{"formula": "RbOsIrP2", "sg": "#119", "xc": "HSE", "calculated E_g (with SOC) [eV]": 0.00}
{"formula": "Tl2PaPuSe4", "sg": "#10", "xc": "r2SCAN+rVV10", "calculated E_g (with SOC) [eV]": 0.00}
{"formula": "Bi3In3S8", "sg": "R-3m", "xc": "HSE", "calculated E_g (with SOC) [eV]": 0.00}
{"formula": "ScHf2Al9", "sg": "#123", "xc": "r²SCAN", "calculated E_g (with SOC) [eV]": 0.00}
{"formula": "Pd3AuGa2", "sg": "#72", "xc": "r²SCAN", "calculated E_g (with SOC) [eV]": 0.00}
{"formula": "Rb4AgPu3O12", "sg": "#87", "xc": "r2SCAN+U", "calculated E_g (with SOC) [eV]": 1.03}
{"formula": "Cu2HfGa", "sg": "#225", "xc": "r²SCAN", "calculated E_g (with SOC) [eV]": 0.00}
{"formula": "Y2Ta4Al3C3", "sg": "#15", "xc": "r²SCAN", "calculated E_g (with SOC) [eV]": 0.00}
{"formula": "Bi4Pd6O19", "sg": "I23", "xc": "r²SCAN", "calculated E_g (with SOC) [eV]": 0.00}
{"formula": "Ni2PtCu", "sg": "#65", "xc": "r²SCAN", "calculated E_g (with SOC) [eV]": 0.00}
{"formula": "AgCu2TeS", "sg": "P21/m", "xc": "HSE", "calculated E_g (with SOC) [eV]": 0.00}
{"formula": "CuAuGa2Te4", "sg": "I-42m", "xc": "r2SCAN+rVV10", "calculated E_g (with SOC) [eV]": 0.00}